First-principles data

With PBEsol+D3(BJ), we obtain for the (11-20) facet of Zn3GeO4 (#160) (8.5 Å thick) (remark: doubtful: it includes the strain energy of another functional's geometry) a surface energy of 0.91 J/m².
With DFT (PBEsol), we obtain for the (10-10) facet of Ti3CN2 (#164) (5.2 Å thick) a surface energy of 3.40 J/m².
With rigid-ion Morse (force field), we obtain for the (001) facet of scandium orthoaluminate perovskite (#62) (4.9 Å thick) a surface energy of 2.11 J/m².
With PET-OMat-S+D3(BJ) (machine-learned potential), we obtain for the (110) facet of nantokite (copper monochloride) (5.6 Å thick) a surface energy of 0.18 J/m².
Calculations on the (110) surface of zinc-blende BP (F-43m) (16.1 Å film) with rSCAN (remark: doubtful: it includes the strain energy of another functional's geometry) yield a surface energy of 2.10 J/m².
With PET-OMAD-S (machine-learned potential), we obtain for the (11-20) surface of θ-TaN (P-6m2) (7.3 Å film) a surface energy of 3.08 J/m².
Calculations on the (11-20) facet of Al2NP (#160) (6.9 Å thick) with PBE+D3 (remark: doubtful: it includes the strain energy of another functional's geometry) yield a surface energy of 0.69 J/m².
Calculations on the (001) facet of α-moly disilicide (3.9 Å thick) with LDA (VWN) (remark: doubtful: it includes the strain energy of another functional's geometry) yield a surface energy of 2.60 J/m².
Calculations on the (010) surface of NiCuAl (Cm) (4.1 Å film) with r2SCAN meta-GGA (remark: doubtful: it includes the strain energy of another functional's geometry) yield a surface energy of 2.01 J/m².
Calculations on the (11-20) surface of Mg2CdZnO4 (P3m1) (8.3 Å film) with DFT (PBEsol) yield a surface energy of 1.06 J/m².
Calculations on the (11-20) facet of CaMgS2 (#166) (5.7 Å thick) with DFT (PBEsol) yield a surface energy of 1.02 J/m².
In experiments on CdO (Fm-3m), the mean surface energy is 0.5 J/m² (rough surface enthalpy from heat of dissolution of powder, heat of solution calorimetry). With r2SCAN+rVV10, we obtain for the (110) facet of rock salt cadmium monoxide (6.6 Å thick) (remark: doubtful: it includes the strain energy of another functional's geometry) a surface energy of 1.67 J/m².
With PET-OMat-S (machine-learned potential), we obtain for the (010) surface of α-SnS (Pnma) (8.1 Å film) a surface energy of 0.29 J/m².
Calculations on the (001) surface of C54 TiGe2 (Fddd) (11.0 Å film) with DFT-LDA (remark: doubtful: it includes the strain energy of another functional's geometry) yield a surface energy of 1.92 J/m².
Calculations on the (001) facet of RuO2 (ruthenia) (#136) (7.7 Å thick) with PBE+D2 (remark: doubtful: it includes the strain energy of another functional's geometry) yield a surface energy of 2.23 J/m².
Calculations on the (11-20) facet of Cd2ZnTe3 (#156) (6.9 Å thick) with rev-vdW-DF2 (remark: doubtful: it includes the strain energy of another functional's geometry) yield a surface energy of 0.34 J/m².
Calculations on the (101) surface of Ti2Ag (I4/mmm) (11.4 Å film) with MACE-MPA-0 (machine-learned potential) yield a surface energy of 1.66 J/m².
With r2SCAN+rVV10, we obtain for the (001) surface of rock-salt YS (Fm-3m) (16.6 Å film) (remark: doubtful: it includes the strain energy of another functional's geometry) a surface energy of 0.83 J/m².
With DFT (PBEsol), we obtain for the (11-20) facet of Ru4Co3 (#166) (6.5 Å thick) a surface energy of 2.98 J/m².
Calculations on the (11-20) facet of AlCu (#187) (5.5 Å thick) with DFT (PBE) (remark: doubtful: it includes the strain energy of another functional's geometry) yield a surface energy of 1.14 J/m².
Calculations on the (11-20) facet of wurtzite aluminum monophosphide (#186) (7.8 Å thick) with PET-OMAD-S+D3(BJ) (machine-learned potential) yield a surface energy of 1.21 J/m².
With DFT (PBEsol), we obtain for the (001) surface of HfZrO4 (P21) (15.6 Å film) a surface energy of 2.24 J/m².
With MACE-MPA-0 (machine-learned potential), we obtain for the (001) surface of rock-salt YBi (Fm-3m) (15.8 Å film) a surface energy of 0.47 J/m².
With SCAN, we obtain for the (010) facet of BaSbCl (#9) (5.3 Å thick) (remark: doubtful: it includes the strain energy of another functional's geometry) a surface energy of -0.16 J/m².
With RPBE, we obtain for the (010) facet of Ti2NbN3 (#71) (8.6 Å thick) (remark: doubtful: it includes the strain energy of another functional's geometry) a surface energy of 0.96 J/m².
Calculations on the (001) surface of IrO2 (P42/mnm) (4.7 Å film) with DFT (PBE) (remark: doubtful: it includes the strain energy of another functional's geometry) yield a surface energy of 2.57 J/m².
With r2SCAN meta-GGA, we obtain for the (11-20) facet of InAlAsSb (#156) (10.8 Å thick) a surface energy of 0.53 J/m².
With LDA+U, we obtain for the (110) facet of HfTiO4 (hafnium titanate) (#26) (7.1 Å thick) (remark: doubtful: it includes the strain energy of another functional's geometry) a surface energy of 0.67 J/m².
Calculations on the (11-20) facet of BaTlSiH (#156) (4.5 Å thick) with DFT (PBEsol) yield a surface energy of 0.78 J/m².
With DFT (PBEsol), we obtain for the (100) facet of IrNiGe2 (#31) (3.6 Å thick) a surface energy of 1.42 J/m².
Calculations on the (11-20) facet of Al5P3As2 (#160) (7.9 Å thick) with DFT (PBE) yield a surface energy of 0.78 J/m².
Calculations on the (110) surface of rock-salt ZrN (Fm-3m) (13.0 Å film) with DFT (PBE) yield a surface energy of 2.59 J/m².